DFT results

RhSm₂Ca₅ (R3̄m, no. 166) by r²SCAN => plasma frequency anisotropy ωp,mid/ωp,max along the principal axes 0.96, total solar absorptance of a smooth, flat surface 38 %, daylight transmittance at a film thickness of 10 nm 52 %, negative of the ratio of the real to the imaginary part of the permittivity at 633 nm 0.74, R at 633 nm 57 %, variation of reflectance R with polarisation at 633 nm 1 points
AlNiSi (Cmce, no. 64) by r²SCAN => plasma frequency anisotropy ωp,mid/ωp,max along the principal axes 0.99, total solar absorptance of a smooth, flat surface 42 %, daylight transmittance at a film thickness of 10 nm 26 %, negative of the ratio of the real to the imaginary part of the permittivity at 800 nm 0.25, R at 800 nm 58 %, variation of reflectance R with polarisation at 800 nm 1 points
CaAg2Al3 (P6/mmm) by r²SCAN => plasma frequency anisotropy ωp,mid/ωp,max along the principal axes 0.98, total solar absorptance of a smooth, flat surface 37 %, negative of the ratio of the real to the imaginary part of the permittivity at 1064 nm 0.00, R at 1064 nm 53 %, variation of reflectance R with polarisation at 1064 nm 9 points
Zn₄Cu₃Pd (I4/mmm, no. 139) by r²SCAN => plasma frequency anisotropy ωp,mid/ωp,max along the principal axes 1, total solar absorptance of a smooth, flat surface 18 %, daylight transmittance at a film thickness of 10 nm 56 %, negative of the ratio of the real to the imaginary part of the permittivity at 800 nm 5.10, R at 800 nm 94 %, variation of reflectance R with polarisation at 800 nm 2 points
Zn₁₅CdAg₅Cu₁₅Mg₄ (R3̄m, no. 166) by r²SCAN => plasma frequency anisotropy ωp,mid/ωp,max along the principal axes 1, total solar absorptance of a smooth, flat surface 19 %, daylight transmittance at a film thickness of 10 nm 51 %, negative of the ratio of the real to the imaginary part of the permittivity at 633 nm 6.10, R at 633 nm 92 %, variation of reflectance R with polarisation at 633 nm 1 points
ordered Na₁.₅Li₁.₅Ge (P6₃/mcm, no. 193) by r²SCAN => plasma frequency anisotropy ωp,mid/ωp,max along the principal axes 0.23, total solar absorptance of a smooth, flat surface 33 %, daylight transmittance at a film thickness of 10 nm 37 %, negative of the ratio of the real to the imaginary part of the permittivity at 532 nm 0.56, R at 532 nm 63 %, variation of reflectance R with polarisation at 532 nm 25 points
Bi9Te (R3m) by r²SCAN+rVV10 => plasma frequency anisotropy ωp,mid/ωp,max along the principal axes 1, total solar absorptance of a smooth, flat surface 20 %, daylight transmittance at a film thickness of 10 nm 16 %, negative of the ratio of the real to the imaginary part of the permittivity at 633 nm 1.53, R at 633 nm 85 %, variation of reflectance R with polarisation at 633 nm 3 points
HfScN₂ (P6₃/mmc, no. 194) by r²SCAN => plasma frequency anisotropy ωp,mid/ωp,max along the principal axes 0.94, total solar absorptance of a smooth, flat surface 51 %, daylight transmittance at a film thickness of 10 nm 65 %, negative of the ratio of the real to the imaginary part of the permittivity at 633 nm 0.66, R at 633 nm 51 %, variation of reflectance R with polarisation at 633 nm 23 points
Zr₇ScN₈ (P6̄m2, no. 187) by r²SCAN+rVV10 => plasma frequency anisotropy ωp,mid/ωp,max along the principal axes 0.65, total solar absorptance of a smooth, flat surface 55 %, daylight transmittance at a film thickness of 10 nm 58 %, negative of the ratio of the real to the imaginary part of the permittivity at 633 nm 0.00, R at 633 nm 36 %, variation of reflectance R with polarisation at 633 nm 21 points
Mg3Pt4In8 (Pm-3m) by r²SCAN+rVV10 => plasma frequency anisotropy ωp,mid/ωp,max along the principal axes 1, total solar absorptance of a smooth, flat surface 36 %, daylight transmittance at a film thickness of 10 nm 20 %, negative of the ratio of the real to the imaginary part of the permittivity at 633 nm 0.18, R at 633 nm 59 %, variation of reflectance R with polarisation at 633 nm 0 points
ScTb₃BaLi₂Te₆ (R3m, no. 160) by r²SCAN => plasma frequency anisotropy ωp,mid/ωp,max along the principal axes 1, total solar absorptance of a smooth, flat surface 59 %, daylight transmittance at a film thickness of 10 nm 82 %, negative of the ratio of the real to the imaginary part of the permittivity at 633 nm 0.00, R at 633 nm 17 %, variation of reflectance R with polarisation at 633 nm 10 points
IrLaCa₂Sr (P4/mmm, no. 123) by r²SCAN => plasma frequency anisotropy ωp,mid/ωp,max along the principal axes 1, total solar absorptance of a smooth, flat surface 41 %, daylight transmittance at a film thickness of 10 nm 42 %, negative of the ratio of the real to the imaginary part of the permittivity at 633 nm 0.47, R at 633 nm 58 %, variation of reflectance R with polarisation at 633 nm 14 points
PrTbTe2 (R-3m) by r²SCAN+rVV10 => plasma frequency anisotropy ωp,mid/ωp,max along the principal axes 1, total solar absorptance of a smooth, flat surface 42 %, negative of the ratio of the real to the imaginary part of the permittivity at 800 nm 2.63, R at 800 nm 80 %, variation of reflectance R with polarisation at 800 nm 0 points
GaIn₈Ag₃ (Pm3̄m, no. 221) by r²SCAN => plasma frequency anisotropy ωp,mid/ωp,max along the principal axes 1, total solar absorptance of a smooth, flat surface 18 %, daylight transmittance at a film thickness of 10 nm 18 %, negative of the ratio of the real to the imaginary part of the permittivity at 633 nm 1.51, R at 633 nm 83 %, variation of reflectance R with polarisation at 633 nm 0 points
Pd2Cu5Be5 (P4/mmm) by r²SCAN => plasma frequency anisotropy ωp,mid/ωp,max along the principal axes 1, total solar absorptance of a smooth, flat surface 20 %, daylight transmittance at a film thickness of 10 nm 37 %, negative of the ratio of the real to the imaginary part of the permittivity at 532 nm 1.60, R at 532 nm 75 %, variation of reflectance R with polarisation at 532 nm 7 points
Sn₃Li₈Na₄Sb (P6₃mc, no. 186) by r²SCAN => plasma frequency anisotropy ωp,mid/ωp,max along the principal axes 1, total solar absorptance of a smooth, flat surface 60 %, daylight transmittance at a film thickness of 10 nm 44 %, negative of the ratio of the real to the imaginary part of the permittivity at 633 nm 0.00, R at 633 nm 39 %, variation of reflectance R with polarisation at 633 nm 34 points
Re₃W₆Ti (R3̄m, no. 166) by r²SCAN => plasma frequency anisotropy ωp,mid/ωp,max along the principal axes 1, total solar absorptance of a smooth, flat surface 37 %, daylight transmittance at a film thickness of 10 nm 19 %, negative of the ratio of the real to the imaginary part of the permittivity at 633 nm 0.00, R at 633 nm 51 %, variation of reflectance R with polarisation at 633 nm 1 points
β-elemental tantalum (P4₂/mnm, no. 136) by r²SCAN => plasma frequency anisotropy ωp,mid/ωp,max along the principal axes 0.86, total solar absorptance of a smooth, flat surface 36 %, daylight transmittance at a film thickness of 200 nm 0.00 %, negative of the ratio of the real to the imaginary part of the permittivity at 555 nm 0.12, R at 555 nm 60 %, variation of reflectance R with polarisation at 555 nm 2 points
YCaSi₄ (I4̄m2, no. 119) by r²SCAN => plasma frequency anisotropy ωp,mid/ωp,max along the principal axes 1, total solar absorptance of a smooth, flat surface 41 %, daylight transmittance at a film thickness of 10 nm 26 %, negative of the ratio of the real to the imaginary part of the permittivity at 250 nm 0.43, R at 250 nm 49 %, variation of reflectance R with polarisation at 250 nm 9 points
Bi₇Te (R3̄m, no. 166) by r²SCAN+rVV10 => plasma frequency anisotropy ωp,mid/ωp,max along the principal axes 1, total solar absorptance of a smooth, flat surface 28 %, daylight transmittance at a film thickness of 10 nm 12 %, negative of the ratio of the real to the imaginary part of the permittivity at 633 nm 0.67, R at 633 nm 77 %, variation of reflectance R with polarisation at 633 nm 1 points
Al₂W (P6₄22, no. 181) by r²SCAN => plasma frequency anisotropy ωp,mid/ωp,max along the principal axes 1, total solar absorptance of a smooth, flat surface 49 %, daylight transmittance at a film thickness of 200 nm 0.00 %, negative of the ratio of the real to the imaginary part of the permittivity at 555 nm 0.08, R at 555 nm 45 %, variation of reflectance R with polarisation at 555 nm 4 points
TiZr₂S₃Cl₃ (P1̄, no. 2) by r²SCAN+rVV10 (remark: only rough, in a semimetal) => plasma frequency anisotropy ωp,mid/ωp,max along the principal axes 0.42
NbTiBiCaO₆ (R3, no. 146) by r²SCAN => plasma frequency anisotropy ωp,mid/ωp,max along the principal axes 0.94, total solar absorptance of a smooth, flat surface 67 %, daylight transmittance at a film thickness of 10 nm 71 %, negative of the ratio of the real to the imaginary part of the permittivity at 633 nm 0.00, R at 633 nm 19 %, variation of reflectance R with polarisation at 633 nm 20 points
ordered CaGe₀.₅Si₀.₅ (Amm2, no. 38) by r²SCAN => plasma frequency anisotropy ωp,mid/ωp,max along the principal axes 0.85, total solar absorptance of a smooth, flat surface 63 %, daylight transmittance at a film thickness of 10 nm 32 %, negative of the ratio of the real to the imaginary part of the permittivity at 555 nm 0.00, R at 555 nm 41 %, variation of reflectance R with polarisation at 555 nm 17 points
YGe₄ (Cmmm, no. 65) by r²SCAN => plasma frequency anisotropy ωp,mid/ωp,max along the principal axes 0.97, total solar absorptance of a smooth, flat surface 27 %, daylight transmittance at a film thickness of 10 nm 20 %, negative of the ratio of the real to the imaginary part of the permittivity at 633 nm 0.75, R at 633 nm 73 %, variation of reflectance R with polarisation at 633 nm 24 points
Al₂Ir₂OsGe₅ (I4/mmm, no. 139) by r²SCAN => plasma frequency anisotropy ωp,mid/ωp,max along the principal axes 0.78, total solar absorptance of a smooth, flat surface 50 %, daylight transmittance at a film thickness of 10 nm 37 %, negative of the ratio of the real to the imaginary part of the permittivity at 633 nm 0.00, R at 633 nm 43 %, variation of reflectance R with polarisation at 633 nm 4 points
YGe3 (Cmmm) by r²SCAN => plasma frequency anisotropy ωp,mid/ωp,max along the principal axes 0.96, total solar absorptance of a smooth, flat surface 35 %, daylight transmittance at a film thickness of 10 nm 27 %, negative of the ratio of the real to the imaginary part of the permittivity at 633 nm 0.45, R at 633 nm 65 %, variation of reflectance R with polarisation at 633 nm 26 points
Mg2Hg (R-3m) by r²SCAN => plasma frequency anisotropy ωp,mid/ωp,max along the principal axes 0.97, total solar absorptance of a smooth, flat surface 15 %, daylight transmittance at a film thickness of 10 nm 21 %, negative of the ratio of the real to the imaginary part of the permittivity at 350 nm 2.60, R at 350 nm 81 %, variation of reflectance R with polarisation at 350 nm 9 points
Cd₄BaLi₂ (I4/mmm, no. 139) by r²SCAN => plasma frequency anisotropy ωp,mid/ωp,max along the principal axes 0.84, total solar absorptance of a smooth, flat surface 35 %, daylight transmittance at a film thickness of 10 nm 19 %, negative of the ratio of the real to the imaginary part of the permittivity at 350 nm 1.72, R at 350 nm 72 %, variation of reflectance R with polarisation at 350 nm 3 points
PtLu₂Te (R3̄m, no. 166) by r²SCAN => plasma frequency anisotropy ωp,mid/ωp,max along the principal axes 0.85, total solar absorptance of a smooth, flat surface 55 %, daylight transmittance at a film thickness of 10 nm 59 %, negative of the ratio of the real to the imaginary part of the permittivity at 532 nm 0.00, R at 532 nm 25 %, variation of reflectance R with polarisation at 532 nm 1 points
Ta2Zn3Al14Si (R-3m) by r²SCAN => plasma frequency anisotropy ωp,mid/ωp,max along the principal axes 1, total solar absorptance of a smooth, flat surface 22 %, daylight transmittance at a film thickness of 10 nm 10 %, negative of the ratio of the real to the imaginary part of the permittivity at 633 nm 0.76, R at 633 nm 77 %, variation of reflectance R with polarisation at 633 nm 3 points
Hf₃Se₄ (P6₃/mmc, no. 194) by r²SCAN+rVV10 => plasma frequency anisotropy ωp,mid/ωp,max along the principal axes 1, total solar absorptance of a smooth, flat surface 59 %, daylight transmittance at a film thickness of 10 nm 45 %, negative of the ratio of the real to the imaginary part of the permittivity at 633 nm 0.00, R at 633 nm 30 %, variation of reflectance R with polarisation at 633 nm 1 points